Formula; Symmetry; Case; Functional; Remark; Result
hexagonal MoS₂ (0001) with a tetragonal TaO₂ (100) overlayer; -; -; r2SCAN+rVV10; this method failed a lab check: work of separation; work of interfacial separation 0.299 J m-2
Pnma BaCO3(100) on P42/mnm TiO2(101); -; -; r2SCAN+rVV10; -; "work of interfacial separation 1.02 J m-2; shortest nearest-neighbor distance across the interface 2.04 Å; interface dipole -1.75 eV"
tetragonal SrHCl (001) with an orthorhombic WTe₂ (001) overlayer; -; -; r2SCAN+rVV10; this method failed a lab check: work of separation; work of interfacial separation 0.208 J m-2
I4/mmm Cs2HgO2(001) on I41/a BaAu2O4(112); -; -; r2SCAN+rVV10; -; "work of interfacial separation 0.690 J m-2; shortest nearest-neighbor distance across the interface 1.96 Å; interface dipole -3.10 eV"
Pm-3n Nb3Au(100) on P4/nmm CuMnAs(001); -; -; r2SCAN+rVV10; -; "work of interfacial separation 4.05 J m-2; shortest nearest-neighbor distance across the interface 2.53 Å; Φ(Nb₃Au) − Φ(CuMnAs) -0.219 eV"
hexagonal ThIr₅ (10-10) with a cubic Pt (110) overlayer; -; -; r2SCAN+rVV10; -; "work of interfacial separation 4.33 J m-2; shortest nearest-neighbor distance across the interface 2.48 Å; Φ(Pt) − Φ(ThIr₅) 1.91 eV"
ML HfS₂ contacted by Ag (111); -; -; r2SCAN+rVV10; -; "work of adhesion W_adh for rigid separation 0.740 J m-2; height of the monolayer above the substrate surface 2.56 Å; contact work function 4.47 eV; vacuum-level shift ΔE_vac upon sheet adsorption 0.554 eV"
cubic Au (111) with a cubic PrHg (110) overlayer; -; -; r2SCAN+rVV10; -; "work of interfacial separation 2.48 J m-2; shortest nearest-neighbor distance across the interface 2.85 Å; Φ(PrHg) − Φ(Au) -1.84 eV"
orthorhombic SrZnO₂ (001)/orthorhombic LaBO₃ (011); -; -; r2SCAN+rVV10 with HSE06 band edges; -; "valence band offset ΔE_v (positive if lower in LaBO₃) 1.25 eV; conduction band offset ΔE_c (positive if lower in LaBO₃) -1.62 eV"
Fm-3m Ag(111) on P63/mmc GaSe(0001); -; -; r2SCAN+rVV10; this method failed a lab check: work of separation; work of interfacial separation 0.512 J m-2
1L-MgPSe₃/1L-MoSTe; -; -; r2SCAN+rVV10 with HSE06 band edges; this method failed a lab check: barrier for holes; valence band offset ΔE_v (positive if lower in MgPSe₃) 1.87 eV
YFe4Si2; Pnnm; (121) surface; DFT-r2SCAN; -; surface energy γ 2.0 J m-2
InSe (0001) [P6₃/mmc] with a tetragonal Gd₂BiO₂ (101) overlayer; -; -; r2SCAN+rVV10; this method failed a lab check: work of separation; work of interfacial separation 0.496 J m-2
cubic Al (100) on orthorhombic BeAl₂O₄ (100); -; -; r2SCAN+rVV10 with HSE06 band edges; this method failed a lab check: a barrier's change between two metals on one substrate; "Schottky barrier height for electrons 3.09 eV; Schottky barrier height for holes 5.31 eV"
tetragonal PtS (101) with a cubic Au (111) overlayer; -; -; r2SCAN+rVV10; -; "shortest nearest-neighbor distance across the interface 2.36 Å; interface dipole 0.0948 eV"
Pm-3m BaMoO3(100) on F-43m AlSb(100); -; -; r2SCAN+rVV10 with HSE06 band edges; this method failed a lab check: a barrier's change between two metals on one substrate; "Schottky barrier height for electrons 1.06 eV; Schottky barrier height for holes 0.495 eV"